DFT results

rev-vdW-DF2 predicts that an ordered monolayer of the carboxylic acid C12H24O2 (R-COOH → RCOO* + H*, R = undecyl, H* on a surface anion) on clean AlN(10-10) (molecules packed at 3.24 per nm², 1 to a cell) has a number of gauche defects in the tails of 0 per cell, a number of adsorbate–surface bonds averaged over the molecules of 2 per molecule and an average adsorbate–substrate bond length d(O–Al) of 1.89 Å. hybrid DFT (HSE06) gives oxygen vacancy with 2 incorporated hydrogen atoms near the interface of amorphous Al2O3 on amorphous SiO2 (0.5 angstroms inside the SiO2 (amorphous) from interface 1) (remark: one site in one model) a net spin moment, q = +2 of 0.00 Bohr magnetons. rev-vdW-DF2 gives the band of the bend of SiH bonded to two Si and Sn (the lower in wavenumber of 2 such; one mode per cell) at the reacting site after the step H* + H* → H2(g) (at neighbouring atoms of two dimers in one row (Si-H and Sn-H)) on H-capped (001) face of silicon with 2×1 periodicity (cell area 2.4 nm²) (remark: not checked against measurements; the product may have lower forms) an infrared intensity per cell for polarization perpendicular to the surface of 0.1 km/mol. DFT-PBEsol gives the band of the O-H stretch of hydrogen-bonded OH bonded to Si (the higher in wavenumber of 2 such; one mode per cell) at the reacting site before the step Zr-O-H* + HfCl4 → Zr-O-HfCl3* + HCl (earlier: ZrCl4 binds at O-H and loses Cl as HCl, then H2O replaces the grafted group's Cl with OH, releasing HCl (three times)) on α-cristobalite SiO2(101) surface with 4.9 single silanol groups per nm² (cell area 1.6 nm²) (remark: not checked against measurements; rough, from few k-points) an integrated IR absorption intensity per cell, summed over both in-plane polarisations of 1000 km/mol.